Simulation summary

Q: What does PBE+D3(BJ) give for GaB3N2P2 [P3m1]?
A: The ΔE_f is -0.22 eV per atom.

Q: What does GW (G0W0@PBE) give for SiGe [R-3m, No. 166]?
A: The calculated min. direct gap is 1.391 eV.

Q: What does GGA-PBEsol give for paraelectric LiTaO3?
A: The bulk elastic modulus is 158 GPa.
In experiments on LiTaO3 (trigonal, R3c), the bulk modulus is 126.36 GPa (298 K, adiabatic, Hill average of single-crystal elastic constants).

Task: estimate the GGA-PBE result for nickeline (NiAs) [P63/mmc] (+2% biaxial strain in the (10-10) plane, other dimensions held) (remark: without LO-TO splitting).
Answer: top zone-centre optical mode 258 cm^-1

Q: What does GFN1-xTB (tight binding) give for ZrSSe [C2/m, No. 12] (under uniaxial strain of +1.5% in the [010] direction, other dimensions fixed) (remark: doubtful: it relaxed to a cell whose proportions differ from the given one's by over 8%)?
A: The lowest optical phonon frequency at Γ (imaginary shown as negative) is 50.09 cm^-1.

Q: What does PET-OMat-S+D3(BJ) (machine-learned potential) give for SnSi2O6 [C222, No. 21]?
A: The cell volume per atom is 16.2 Å³/atom.

Task: estimate the LDA result for γ-Zn3P2O8 (ε_[010] = -1%, uniaxial).
Answer: electron band mass 0.42 mₑ

Q: What does GGA-PBEsol give for TiTaC2 [R-3m, No. 166]?
A: The mean density of states in a window of roughly ±0.2 eV centred on E_F is 0.294 states/eV per atom and the avg. Fermi velocity v_F is 6.788 10⁵ m/s.

Task: estimate the GGA-PBE result for antiperovskite Cr3PtN ((111) plane strained biaxially by +3.6%, remaining dimensions unchanged).
Answer: average nearest-neighbour interatomic distance 2.122 angstrom, shortest N–X distance (X in the first shell) 1.965 angstrom and maximum first-shell bond length around nitrogen 1.965 angstrom

Q: What does SevenNet-l3i5 (machine-learned potential) give for Cs2LiGaCl6 [P4/mmm]?
A: The shear modulus (VRH average) is 10.33 GPa, the Hill-averaged Young's modulus is 25.17 GPa, the elastic tensor component C11 is 37.06 GPa, the elastic tensor component C12 is 14.38 GPa, the elastic tensor component C13 is 8.92 GPa and the elastic tensor component C33 is 13.95 GPa.

Task: estimate the GGA-PBE result for NaCrTeS4 [P2/m, No. 10] (ε_[010] = -4.5%, uniaxial).
Answer: cell volume per atom 23.3 Å³/atom

Q: What does GGA-PBEsol give for YAu2 [P6/mmm, No. 191] (under 3 GPa pressure) (remark: doubtful)?
A: The avg. Fermi velocity v_F is 5.268 10⁵ m/s.

Q: What does GFN1-xTB (tight binding) give for Nb2WMoS8 [Pmm2] (remark: doubtful: it relaxed to a cell whose proportions differ from the given one's by over 8%)?
A: The cell volume per atom is 16.5 Å³/atom.

Task: estimate the r²SCAN result for CuNbO3 [R-3].
Answer: volumetric mass density 5.973 g/cm3, average nearest-neighbour interatomic distance 1.949 angstrom, a 5.258 angstrom, c-axis lattice parameter 14.24 angstrom and closest interatomic contact involving copper 2.062 angstrom

Task: estimate the GGA-PBE result for Ba3ZrTi2O9 [Cmmm, No. 65] (ε_[100] = +1.5%, uniaxial).
Answer: maximum first-shell bond length around oxygen 2.134 angstrom and mean ε_trans -0.335 %

Task: estimate the HSE06@PBE result for MgCdS2 [R3m, No. 160] ((10-10) plane strained biaxially by +3%, remaining dimensions unchanged).
Answer: calculated energy band gap 2.62 eV